Computed values

Ru(0001) with no preadsorbed species, band of the C-C stretch of CH bonded to two C and Ru (mixed with the bend of CH bonded to two C and Ru; the higher in wavenumber of 2 such; one mode per cell) at the reacting site before the step C5H5* + H* → CpH (earlier: CpH dissociates at a bond to H), simulation cell of 1.0 nm² | r²SCAN+rVV10 (remark: not checked against measurements) | infrared band strength per cell for out-of-plane polarisation 0.0 km/mol